monoclinic F₈KMg₂Mo [C2/m] was studied in r²SCAN+U, where its nearest neighbours (Mg–F) equals 1.93 Å, its nearest neighbours (Mo–F) equals 2.05 Å and its nearest neighbours (K–F) equals 2.56 Å.

tetragonal Ba₄GeP₄ [P4₂/nmc] was studied in r²SCAN+rVV10, where its nearest neighbours (Ge–P) equals 2.39 Å and its nearest neighbours (Ba–Ge) equals 3.26 Å.

Within r2SCAN meta-GGA, BaSrYSbO6 [P222] is found to have a nearest neighbours (Sb–O) of 1.98 Å, a nearest neighbours (Y–O) of 2.20 Å, a nearest neighbours (Sr–O) of 2.62 Å and a nearest neighbours (Ba–O) of 2.75 Å.

Within r2SCAN meta-GGA, tetragonal Cu₃Ge₄RhY₂ [P4̄m2] is found to have a nearest neighbours (Cu–Ge) of 2.35 Å, a nearest neighbours (Rh–Ge) of 2.45 Å and a nearest neighbours (Y–Cu) of 3.14 Å.

Within r2SCAN meta-GGA, trigonal MgRh₂Si₂Zn₃ [P3m1] is found to have a nearest neighbours (Rh–Si) of 2.34 Å, a nearest neighbours (Zn–Zn) of 2.64 Å, a nearest neighbours (Zn–Si) of 2.69 Å and a nearest neighbours (Mg–Zn) of 2.71 Å.

Within r²SCAN+U, K3TlCo2F9 [P-3m1] is found to have a nearest neighbours (Co–F) of 1.99 Å, a nearest neighbours (Tl–F) of 2.36 Å and a nearest neighbours (K–F) of 2.82 Å.

triclinic C₁₅H₁₂CuIN₂O [P1̄] was studied in r²SCAN+rVV10, where its nearest neighbours (H–C) equals 1.08 Å, its nearest neighbours (C–O) equals 1.23 Å, its nearest neighbours (N–C) equals 1.30 Å, its nearest neighbours (C–C) equals 1.38 Å, its nearest neighbours (N–Cu) equals 1.94 Å and its nearest neighbours (Cu–I) equals 2.55 Å.

Within r2SCAN meta-GGA, tetragonal GaLaMg₂Si [I4mm] is found to have a nearest neighbours (Ga–Si) of 2.44 Å, a nearest neighbours (Mg–Ga) of 2.74 Å and a nearest neighbours (La–Si) of 3.31 Å.

orthorhombic Au₂Mg₅Sr [Immm] was studied in r2SCAN meta-GGA, where its nearest neighbours (Mg–Au) equals 2.68 Å and its nearest neighbours (Sr–Au) equals 3.38 Å.

hexagonal Al₉MgMn [P6₃/mmc] was studied in r2SCAN meta-GGA, where its nearest neighbours (Mn–Al) equals 2.44 Å and its nearest neighbours (Mg–Al) equals 3.19 Å.

orthorhombic YZn₃ [Cmcm] was studied in r2SCAN meta-GGA, where its nearest neighbours (Zn–Zn) equals 2.50 Å and its nearest neighbours (Y–Zn) equals 2.99 Å.

Within r²SCAN+rVV10, Ra2Cu2NpSe5 [C2/m] is found to have a nearest neighbours (Cu–Se) of 2.43 Å, a nearest neighbours (Np–Se) of 2.80 Å and a nearest neighbours (Ra–Se) of 3.25 Å.

tetragonal CrMn₄Ti₃ [P4/mmm] was studied in r2SCAN meta-GGA, where its nearest neighbours (Ti–Mn) equals 2.58 Å and its nearest neighbours (Cr–Mn) equals 2.60 Å.

Within r²SCAN+rVV10, orthorhombic AuBaLaS₂Se [Cmcm] is found to have a nearest neighbours (Au–S) of 2.49 Å, a nearest neighbours (Au–Se) of 2.69 Å, a nearest neighbours (La–S) of 2.93 Å and a nearest neighbours (Ba–Se) of 3.20 Å.

rhombohedral CoFe₆Pt₁₂ [R3̄] was studied in r2SCAN meta-GGA, where its nearest neighbours (Fe–Pt) equals 2.64 Å and its nearest neighbours (Co–Pt) equals 2.76 Å.

Within r²SCAN+rVV10, Fr2RbSbBr6 [Fm-3m] is found to have a nearest neighbours (Sb–Br) of 2.78 Å, a nearest neighbours (Rb–Br) of 3.17 Å and a nearest neighbours (Fr–Br) of 4.21 Å.